DFT results

Within HSE06 at r2SCAN's lattice, C on O's site next to N on O's site in alpha-quartz SiO2 in P3221 (charge 0, C1 symmetry) is found to have a C-N bond distance at the defect site of 1.457 Å.
Within PBEsol at r2SCAN's lattice, a defect pair of a carbon-for-silicon substitution and a boron-for-silicon substitution (C$_\text{Si}$–B$_\text{Si}$) in β-silicon nitride (charge state 0, C1 symmetry) is found to have a minimum C-N bond distance at the defect site of 1.356 Å and an interatomic distance d_B–N from the defect B, averaged over 3 adjacent N atoms of 1.574 Å.